According to r²SCAN, ferruccite (BF₄Na) [No. 63] has a shear modulus of 13 GPa and a Young's modulus of 32 GPa.
According to PBE, AlAsO₄ [No. 65] has a shear modulus of 137 GPa and a Young's modulus of 334 GPa.
According to r²SCAN, C₂Cd₄Ti₃ [No. 166] (no spin) has a shear modulus of 66 GPa and a Young's modulus of 164 GPa.
At the r²SCAN level, CuNbOs₂Ti₄ [No. 123] shows a shear modulus of 50.5 GPa and a Young's modulus of 139 GPa.
At the r²SCAN level, Hf3BiN [Cmcm] (no spin) shows a shear modulus of 40.7 GPa and a Young's modulus of 109 GPa.
At the r²SCAN level, Cu₄Mg₃Sc [No. 229] shows a shear modulus of 38 GPa and a Young's modulus of 99 GPa.
According to r²SCAN, ScPtGa2 [Cmcm] has a shear modulus of 59 GPa and a Young's modulus of 153 GPa.
According to r²SCAN+rVV10, CrCuF₆Rb [No. 62] has a shear modulus of 20 GPa and a Young's modulus of 55 GPa.